Formula	Space group	System	Method	Work function [eV]
L10 NiPt	P4/mmm	(001) face, top layer a half layer of Ni, then Pt	r²SCAN	4.2
DyPdIn	P-62m	(11-20) surface, ending in 2 Dy over In	r²SCAN	3.5
Ti<sub>2</sub>CO	R3m	(0001) face, top layer a half layer of O, then Ti	r²SCAN	4.7
LaRu<sub>2</sub>GeP	I4mm	(001) face, top layer a half layer of La, then Ge	r²SCAN	2.0
Cu2V6O15	P-1	(001) surface, ending in Cu over Cu and 2 O	r²SCAN	5.3
Y2Ni2In	P4/mbm	(110) surface, ending in Y over 2 In	r²SCAN	3.4
Y6C2PSe3	C2/m	(100) surface, ending in Y over PSe	r²SCAN	3.0
YPt<sub>2</sub>Si	Pnma	(010) face, top layer a half layer of Pt, then YSi	r²SCAN	3.9
BaAu2Sb2	P21/m	(100) surface, ending in Sb over BaAuSb	r2SCAN+rVV10	4.0
cubic perovskite CsYbF<sub>3</sub>	-	(110) face, top layer 2 F, then CsYbF	r²SCAN	3.0
Fe<sub>3</sub>Co	Cmcm	(010) face, top layer Fe<sub>3</sub>Co, then Fe<sub>3</sub>Co	r²SCAN	4.9
η-MgZn2	P63/mmc	(10-11) surface, ending in half a plane of Mg over MgZn	r²SCAN	4.0
LaFe<sub>2</sub>P<sub>2</sub>	I4/mmm	(001) face, top layer a half layer of La, then P	r²SCAN	2.6
SrRh<sub>6</sub>SiAs<sub>3</sub>	P-6m2	(0001) face, top layer SrRh<sub>3</sub>Si, then Rh<sub>3</sub>As<sub>3</sub>	r²SCAN	3.3
La<sub>4</sub>Os<sub>6</sub>O<sub>19</sub>	I23	(211) face, top layer O (out of OsO), then O, LaO<sub>3</sub> and OsO	r²SCAN	4.3
SrLaPd<sub>4</sub>	F-43m	(110) face, top layer SrLaPd<sub>2</sub>, then 2 Pd	r²SCAN	2.6